DFT results

formula  space group  functional  electronic DOS at the Fermi energy [per eV per atom]
intermetallic Sc<sub>3</sub>Ni<sub>2</sub>IrAl<sub>3</sub>  #189  DFT (r2SCAN)  0.77
intermetallic Ca<sub>2</sub>La<sub>2</sub>Rh<sub>3</sub>  #166  DFT (r2SCAN)  0.46
Sr3Au3Al2  Cmcm  DFT (r2SCAN)  0.45
Y8CoAg2  Cm  DFT (r2SCAN)  0.77
intermetallic YMg<sub>2</sub>Ga  #123  DFT (r2SCAN)  0.44
alpha-Ti<sub>2</sub>Be<sub>17</sub>  -  DFT (r2SCAN)  0.19
intermetallic ScMg<sub>2</sub>Zr  #99  DFT (r2SCAN)  0.39
Fe<sub>3</sub>Se<sub>4</sub> (iron selenide)  #12  DFT (r2SCAN)  0.43
intermetallic CaNiGa<sub>3</sub>  #107  DFT (r2SCAN)  0.44
Ti2Pd3Cu2  C2/m  DFT (r2SCAN)  0.53
TlNi(SO4)2  C2/m  r2SCAN+U  0.083
La2Ru3Ge  R-3m  DFT (r2SCAN)  0.79
Sr<sub>2</sub>Rh<sub>3</sub>PdAs<sub>4</sub> (strontium rhodium palladium arsenide)  #115  DFT (r2SCAN)  0.57
Mg<sub>2</sub>Co<sub>3</sub>Si (magnesium cobalt silicide)  #166  DFT (r2SCAN)  0.56
CoTeSe  #198  DFT (r2SCAN)  0.31
ZrNb4Mo5  P4/mmm  DFT (r2SCAN)  0.77
intermetallic CaAu<sub>8</sub>  #139  DFT (r2SCAN)  0.33
intermetallic YPd<sub>5</sub>Au<sub>2</sub>  #139  DFT (r2SCAN)  0.35
Au4Zn3Al  I4/mmm  DFT (r2SCAN)  0.21
HfGeS  #129  DFT (r2SCAN)  0.13
intermetallic V<sub>6</sub>Mn<sub>5</sub>Ir  #71  DFT (r2SCAN)  0.53
NbMoSe<sub>5</sub> (niobium molybdenum selenide)  #11  r2SCAN+rVV10  0.19
intermetallic Sc<sub>2</sub>MgAu<sub>4</sub>Ga  #166  DFT (r2SCAN)  0.40
CrGeTe<sub>6</sub>  #12  r2SCAN+rVV10  0.32